DFT results

Formula & System & Method & Remark & Result \\
\hline
AlHF2_ads → AlF2_ads + H_ads on aluminum-terminated Ni2Al3(10-11) & - & RPBE//rev-vdW-DF2 & this method puts whole depositions too far uphill & surface reaction energy ΔE, each adsorbate in its own cell 0.14 eV \\
Rh–acac bond cleavage in Rh(acac)2 adsorbed on Rh(100) yielding surface-bound Rh(acac) and acac fragments & acac: acetylacetonate & RPBE//rev-vdW-DF2 & this method puts whole depositions too far uphill & surface reaction energy ΔE, each adsorbate in its own cell -0.42 eV \\
Ge(111) capped by a monolayer of F, one on each topmost Ge & etch step (*Ge)2GeF2 + Br2(g) → (*Ge)GeBrF2 + *GeBr (Br2 breaking the Ge-Ge back bond; once the site has reacted with 1 F2), 1.25 nm² cell & rev-vdW-DF2//r²SCAN+rVV10 & not checked against measurements; a ligand bridges two atoms, which the equation doesn't show; an adsorbed atom starts beneath the surface; other bonds change too & ΔE from the separated reactants to the product -1.21 eV \\
reaction Hf(cyclo[C(CH2)CHCHCHCH])(MeCp)* → Hf(MeCp)* + cyclo[C(CH2)CHCHCHCH]* on Si-terminated HfSi(210) (axes b < c < a) & - & rev-vdW-DF2 & this method puts whole depositions too far uphill; an adsorbate's ring lies on the surface, and has nearly left its metal & surface reaction energy ΔE, each adsorbate in its own cell 0.36 eV \\
H2* → 2 H* on Cl-precovered Mo(321) (7.2 Cl/nm²) & 1.11 nm² cell & r²SCAN+rVV10//rev-vdW-DF2 & not checked against measurements & surface reaction energy ΔE, each adsorbate in its own cell -1.11 eV \\
reaction Al(Cp)* → Al* + (Cp)* on Al-terminated D023-ZrAl3(110) & - & r²SCAN+rVV10//rev-vdW-DF2 & this method puts whole depositions too far uphill & surface reaction energy ΔE, each adsorbate in its own cell 0.01 eV \\
GeS2 in the amorphous state & reaction S-S + H2 → S-H + H-S of one molecule with one S-S bond, at one 2.06 Å bond picked for a low transition state, for a low product and as typical, with the attacked S bonded to 1 S and 1 Ge, and the leaving S to 1 S and 1 Ge at an angle of 101° to the bond & PBE0-D3(BJ) on r²SCAN+rVV10 geometries & the same calculation in r2SCAN+rVV10 missed its lab check on reaction energies; a learned potential made the glass & reaction energy relative to the gas-phase molecule and the pristine glass (negative = exothermic) -1.30 eV \\
chlorinated m-HfO2(-111) with 9.2 Cl/nm² & ligand transfer Cl* + Zn(C2H5)2 → C2H5* + ZnCl(C2H5), which hands C2H5 to a top Hf atom (originally bonded to 4 O and 3 Cl), 1.31 nm² cell & HSE06-D3(BJ)//r²SCAN+rVV10 & not checked against measurements; includes the strain of a crowded layer & ΔE_rxn (separated reactants → separated products, lowest-energy surface configuration found) 0.33 eV \\